Simulation summary

| crystal | system | theory | remark | core-level Zn 2p binding-energy shift (relative to its element's mean in the defect-free film) [eV] |
|---|---|---|---|---|
| a-InGaZnO₄ (cooling rate 270 K/ps) | Zn atom (neighbours O at 1.90, 1.97 and 2.10 Å; H at 1.62 Å; nearest metal Zn at 2.83 Å; 1.62 Å from the defect) at an O vacancy holding two H (charge 0; as two H on metals; the missing O was bonded to 3 Zn; nearest metals Zn at 1.6 Å, Zn at 2.1 Å, Zn at 2.3 Å, Zn at 3.1 Å and In at 3.7 Å) | LAK ΔSCF on r2SCAN geometries | not checked against measurements; a learned potential made the glass | 0.05 |